Calculated properties

* MgO(100)-supported Pt_5 cluster (bare support), without surface reaction: r²SCAN+rVV10 (remark: this method missed its lab check; the program warned about an electronic state; the flat form may be barely stable, or a saddle) energy of the heaped or upright form less the flat-lying form -2.37 eV